DFT results

We ran optB88-vdW//rev-vdW-DF2 on Al(C<sub>2</sub>H<sub>5</sub>)I<sub>2</sub> adsorbed on Al/Cu-terminated η2-CuAl(001) (axes b < c < a) (remark: the same calculation in rev-vdW-DF2 missed its lab check on binding energies) and found that its ΔG<sub>ads</sub> (harmonic approximation, 200 °C, 10 Pa) is -1.01 eV, its ΔG<sub>ads</sub> (harmonic approximation, 300 °C, 10 Pa) is -0.73 eV and its ΔG<sub>ads</sub> (harmonic approximation, 400 °C, 10 Pa) is -0.45 eV.

When Al-terminated NiAl(100) slab carrying adsorbed Al(CH<sub>3</sub>CH(CH<sub>2</sub>)CH<sub>3</sub>)F<sub>2</sub> is calculated with optB88-vdW//rev-vdW-DF2 (remark: the same calculation in rev-vdW-DF2 missed its lab check on binding energies), the ΔG<sub>ads</sub> (harmonic approximation, 200 °C, 10 Pa) is -1.36 eV, the ΔG<sub>ads</sub> (harmonic approximation, 300 °C, 10 Pa) is -1.07 eV and the ΔG<sub>ads</sub> (harmonic approximation, 400 °C, 10 Pa) is -0.79 eV.

When SiBr<sub>2</sub>I<sub>2</sub> on Si-terminated Mo<sub>5</sub>Si<sub>3</sub>(110) is calculated with RPBE//rev-vdW-DF2 (remark: the same calculation in rev-vdW-DF2 missed its lab check on binding energies), the ΔG<sub>ads</sub> (harmonic approximation, 200 °C, 10 Pa) is 0.79 eV, the ΔG<sub>ads</sub> (harmonic approximation, 300 °C, 10 Pa) is 1.07 eV and the ΔG<sub>ads</sub> (harmonic approximation, 400 °C, 10 Pa) is 1.34 eV.

We ran r2SCAN+rVV10//rev-vdW-DF2 on cyclo[CH2CH2CH2CH2CH2CH2CH2CH2] adsorbed on Al/Cu-terminated θ-CuAl2(101) (remark: the same calculation in rev-vdW-DF2 missed its lab check on binding energies) and found that its ΔG<sub>ads</sub> (harmonic approximation, 200 °C, 10 Pa) is 0.71 eV, its ΔG<sub>ads</sub> (harmonic approximation, 300 °C, 10 Pa) is 0.95 eV and its ΔG<sub>ads</sub> (harmonic approximation, 400 °C, 10 Pa) is 1.19 eV.